crystal  space group  system  theory  result
monoclinic TaFeSr2O6  P2_1/c  (10-1) surface plane  DFT-r2SCAN  specific surface energy 1.32 J/m^2
PbTcO3  Fd-3m  neutral O vacancy, O-rich  DFT-r2SCAN  defect formation energy 4.33 eV